Nb2WS6 in C2/m
functional: HSE06
calculated energy gap: 0.0 eV

Ni6AlAs in P4/mmm
functional: HSE06
calculated energy gap: 0.0 eV

monoclinic C10H18BaN2O18 in C2/m
functional: HSE06
calculated energy gap: 4.9 eV

tetragonal SbSr2 in P4/nmm
functional: r²SCAN+rVV10
calculated energy gap: 0.2 eV

CsPb2PuO6 in R3
functional: r²SCAN+U
calculated energy gap: 1.6 eV

rhombohedral Br6K2SnZn in R3
functional: HSE06
calculated energy gap: 3.5 eV

monoclinic Cl6CoKMo in C2
functional: r²SCAN+U+rVV10
calculated energy gap: 2.9 eV

C15H12S8 in P21/c
functional: HSE06
calculated energy gap: 2.5 eV